Compound  Case  Functional  Remark  Result
thermal ALD recipe for RuAl that doses RuH2(PF3)4 and then AlH3(N(CH3)3) onto the Al-terminated RuAl(100) substrate  doses: 10 Pa for 2 s then 100 Pa for 10 s, with 5 s purges  a mean-field microkinetic model on r2SCAN+rVV10//rev-vdW-DF2 (worse than guessing on published processes)  this model missed its lab check; growth from the precursor alone may be false; some by-products' volatility is assumed; the cycles deposit an excess of the co-reactant's metal, with solid AlP favoured; the co-reactant alone keeps depositing its own metal  net Al deposition per ALD cycle at 300 °C 20 atoms/nm²; net Ru deposition per ALD cycle at 300 °C 0.00 atoms/nm²
thermal ALD of TiAl on Al-terminated γ-TiAl(110) from Ti(CH3)Cl3, then Al(CH3CH(CH2)CH3)3  doses: 10 Pa for 2 s then 100 Pa for 10 s, with 5 s purges  a mean-field microkinetic model on optB88-vdW//rev-vdW-DF2 (worse than guessing on published processes)  this model missed its lab check; growth from the precursor alone may be false; the model has no sink for the precursor's carbon, so any that stays limits growth; saturation is unsure, as dense layers rebuild the surface; growth, off the film's composition, with solid TiC favoured; the co-reactant alone keeps depositing its own metal; the precursor alone deposits more if its residues can form a compound  net Al deposition per ALD cycle at 200 °C 3.0 atoms/nm²; net Ti deposition per ALD cycle at 200 °C 1.5 atoms/nm²
TiCl4/AlCl3/H2 thermal ALD of Al3Ti (dosed in that order) on Al-terminated Al3Ti(110)  doses: 10 Pa for 2 s then 100 Pa for 10 s then 100 Pa for 10 s, with 5 s purges  a mean-field microkinetic model on rev-vdW-DF2 (worse than guessing on published processes)  this model missed its lab check; saturation is unsure, as dense layers rebuild the surface; etching; that may be false, as this functional puts deposition too far uphill; the amount may depend on the film's assumed reach  net Al deposition per ALD cycle at 300 °C -8.3 atoms/nm²; net Ti deposition per ALD cycle at 300 °C -2.8 atoms/nm²; net Al deposition per ALD cycle at 400 °C -11 atoms/nm²; net Ti deposition per ALD cycle at 400 °C -3.8 atoms/nm²
thermal ALD of CoAl on Al/Co-terminated CoAl(110) from Co(EtCp)2, then Al(CH3CH(CH2)CH3)3  doses: 10 Pa for 2 s then 100 Pa for 10 s, with 5 s purges  a mean-field microkinetic model on rev-vdW-DF2 (worse than guessing on published processes)  this model missed its lab check; the model has no sink for the precursor's carbon, so any that stays limits growth; no growth of CoAl, with solid C favoured; that may be false, as this functional puts deposition too far uphill  net Al deposition per ALD cycle at 100 °C 0.00 atoms/nm²; net Co deposition per ALD cycle at 100 °C 0.00 atoms/nm²; net Al deposition per ALD cycle at 200 °C 0.00 atoms/nm²; net Co deposition per ALD cycle at 200 °C 0.00 atoms/nm²; net Al deposition per ALD cycle at 300 °C 0.00 atoms/nm²; net Co deposition per ALD cycle at 300 °C 0.00 atoms/nm²
thermal Al3Ta ALD on Al3Ta(110) with Al termination (first precursor TaI5, second precursor Al(CH3CH(CH2)CH3)3)  doses: 10 Pa for 2 s then 100 Pa for 10 s, with 5 s purges  a mean-field microkinetic model on r2SCAN+rVV10//rev-vdW-DF2 (worse than guessing on published processes)  this model missed its lab check; growth from the precursor alone may be false; saturation is unsure, as dense layers rebuild the surface; the cycles deposit an excess of the co-reactant's metal; the amount may depend on the film's assumed reach; the co-reactant alone keeps depositing its own metal  net Al deposition per ALD cycle at 300 °C 260000 atoms/nm²; net Ta deposition per ALD cycle at 300 °C 0.00 atoms/nm²
thermal ALD of CuAl2 on Al-terminated θ-CuAl2(001) from [Cu(iPr-amd)]2, then Al(CH3)3  doses: 10 Pa for 2 s then 100 Pa for 10 s, with 5 s purges, iPr-amd: N,N'-diisopropylacetamidinate  a mean-field microkinetic model on RPBE//rev-vdW-DF2 (worse than guessing on published processes)  this model missed its lab check; the precursor already loosens a ligand as it lands; the model has no sink for the precursor's carbon, so any that stays limits growth; saturation is unsure, as dense layers rebuild the surface; no growth of CuAl2, with solid C favoured; that may be false, as this functional puts deposition too far uphill  net Al deposition per ALD cycle at 200 °C 0.00 atoms/nm²; net Cu deposition per ALD cycle at 200 °C 0.00 atoms/nm²
thermal ALD of Al3Sc on Al/Sc-terminated Al3Sc(111) from Sc(Me-amd)Cp2, then AlCl3, then H2  doses: 10 Pa for 2 s then 100 Pa for 10 s then 100 Pa for 10 s, with 5 s purges, Me-amd: N,N'-dimethylacetamidinate  a mean-field microkinetic model on rev-vdW-DF2 (worse than guessing on published processes)  this model missed its lab check; the model has no sink for the precursor's carbon, so any that stays limits growth; saturation is unsure, as dense layers rebuild the surface; no growth of Al3Sc, with solid AlN favoured; that may be false, as this functional puts deposition too far uphill  net Al deposition per ALD cycle at 100 °C 0.00 atoms/nm²; net Sc deposition per ALD cycle at 100 °C 0.00 atoms/nm²
thermal ALD of RhAl on Al/Rh-terminated RhAl(110) from RhCl3, then AlH3(N(CH3)3)  doses: 10 Pa for 2 s then 100 Pa for 10 s, with 5 s purges  a mean-field microkinetic model on RPBE//rev-vdW-DF2 (worse than guessing on published processes)  this model missed its lab check; growth from the precursor alone may be false; saturation is unsure, as dense layers rebuild the surface; unlimited, CVD-like growth from an endless supply of gas, off the film's composition, with solid C favoured; the co-reactant alone keeps depositing its own metal  net Al deposition per ALD cycle at 400 °C 1.1e+07 atoms/nm²; net Rh deposition per ALD cycle at 400 °C 10000 atoms/nm²
IrAl-on-IrAl(110) ALD (thermal, Al/Ir-terminated starting surface, Ir(CH2CHCH2)3 → Al(N(CH3)2)3 → H2)  doses: 10 Pa for 2 s then 100 Pa for 10 s then 100 Pa for 10 s, with 5 s purges  a mean-field microkinetic model on rev-vdW-DF2 (worse than guessing on published processes)  this model missed its lab check; the model has no sink for the precursor's carbon, so any that stays limits growth; no growth of IrAl, with solid AlN favoured; that may be false, as this functional puts deposition too far uphill; not yet steady  net Al deposition per ALD cycle at 200 °C 0.097 atoms/nm²; net Ir deposition per ALD cycle at 200 °C 0.019 atoms/nm²
thermal ALD of NiAl on Al/Ni-terminated NiAl(110) from NiCl2, then AlH(CH3)2  doses: 10 Pa for 2 s then 100 Pa for 10 s, with 5 s purges  a mean-field microkinetic model on rev-vdW-DF2 (worse than guessing on published processes)  this model missed its lab check; growth from the precursor alone may be false; saturation is unsure, as dense layers rebuild the surface; growth, off the film's composition, with solid C favoured; the amount may depend on the film's assumed reach; the co-reactant alone keeps depositing its own metal  net Al deposition per ALD cycle at 300 °C 16 atoms/nm²; net Ni deposition per ALD cycle at 300 °C 11 atoms/nm²